Calculated properties

r²SCAN predicts that orthorhombic Ag2ZnSnS2Se2 [Fmm2] (remark: doubtful: the gap is so narrow that the bands may be inverted) has a CBM effective mass of 0.08 m₀. HSE06+D3(BJ) predicts that YGaTe3 [Cmc21] has a CBM effective mass of 0.27 m₀.